PBEsol predicts that MgZn2O3 (space group P3m1, trigonal) (remark: without LO-TO splitting) has a highest Γ-point phonon frequency of 583 cm-1. PET-MAD-S 1.6 (machine-learned potential) predicts that Ca4Cu3AuGa2 (space group Cm, monoclinic) has an atomic volume of 21.1 Å^3/atom. r2SCAN+SOC gives Ag4Pt2InAl (space group P-6m2, hexagonal) an atomic volume of 18.2 Å^3/atom. HSE06 predicts that PdAuAg (space group I4mm) (remark: doubtful: it includes the strain energy of another functional's geometry) has a ΔH_f of -0.12 eV/atom. r²SCAN gives Ir2PtCuAl4 (space group C222) a room-temperature resistivity of 17.0 μΩ-cm. r²SCAN predicts that LaRh2In2B (space group P4/mmm, tetragonal) (lattice parameters set to LaCo2In2B values) has an average nearest-neighbor distance of 2.430 Å and an avg. NN distance at the Rh site (2 neighbors) of 2.072 Å. r2SCAN+rVV10 predicts that Cs2KCuF6 (space group Fm-3m, cubic) (ε_biax = -0.8% in the (111) plane) has a net spin moment of 0.20 Bohr magnetons per atom. r²SCAN predicts that Sr2AgAuO4 (space group C2/m, monoclinic) has a lowest zone-centre optic mode frequency (negative when imaginary) of 58.15 cm-1.